Calculated properties

crystal	case	method	mean Born dynamical charge of Be [e]	mean Born dynamical charge of Zr [e]	mean Born dynamical charge of O [e]
monoclinic (P21/c) ZrO2 with Be on 3.12% of the cation sites and compensating vacancies on 1.56% of the O sites	clamped to the polar phase's (001) plane at 0% biaxial strain, in its own lowest orientation, one quasi-random Zr31BeO63 cell	r2SCAN+rVV10	2.02	5.27	-2.63